DFT results

With PBE, we obtain for Lu₂Sc₂Hf₃O₁₂ (P1̄) a volume of 12.4 Å³ per atom.